Si (Fd-3m), Ni on Si's site at the perfect screw dislocation, Burgers vector 1/2⟨110⟩, line along ⟨110⟩, core structure: glide set, reconstructed with a double period, one defect per 15.4 Å of line by r2SCAN => distance from Ni to its nearest atom (at the core, charge 0) 2.27 Å, Löwdin charge of Ni (at the core, charge 0) 0.48 e, distance of its best site from the core's centre (charge 0) 2.7 Å, excess Voronoi volume of its best site in the clean core (charge 0) 4.8 %